DFT results

1. AgCN in R3m, +0.5% biaxial strain in the (11-20) plane: GLLB-SC (remark: doubtful) average electron effective mass 0.80 m_e